According to GGA-PBEsol, Ag incorporated on the Rh sublattice in Sc-Rh-Co-Zn compound Sc4Rh2CoZn (space group R-3m) (1 out of 8) has a substitution energy of 1.40 eV.
At the BLYP level, WRu2Al (space group Fm-3m) shows a density of states within about 0.2 eV of the Fermi level of 1.182 states/eV per atom and a mean Fermi velocity of 2.357 10⁵ m/s.
At the r²SCAN level, the (100) surface of cobalt silicide (Co3Si) (space group I4/mmm) (7.1 Å thick) shows a density of states within about 0.2 eV of the Fermi level of 0.779 states/eV per atom, a spin polarisation near the Fermi level of -55.29 % and a largest spin moment on one atom of 1.882 μB.
According to GGA-PBEsol, titanium tungsten oxide (TiWO3) (space group C2/m) has an elastic Debye temperature of 474.2 K.
According to r²SCAN, Zn substituting for Ga (site 1 of 3) in Sr2Au3Ga4Sb (space group C222) (1 in 12) has a density of states within about 0.4 eV of the Fermi level of 0.376 states/eV per atom.
At the HSEsol level, Rb incorporated on the Ba sublattice in barium strontium germanide (BaSrGe2) (space group Pmc21) (1 out of 8) shows a density of states within about 0.4 eV of the Fermi level of 0.250 states/eV per atom.
According to MGGAC, a sheet of CdAt2 (space group R-3m) (3 layers) has an electron effective mass of 0.40 electron masses.
According to r²SCAN, the (100) surface of strontium palladium phosphide (SrPd2P4) (space group I4/mmm) (10.3 Å thick) has a mean distance to the nearest neighbour of 2.357 Å, a distance between the film's outermost nuclei of 10.14 Å and a shortest distance between two atoms of 2.181 Å.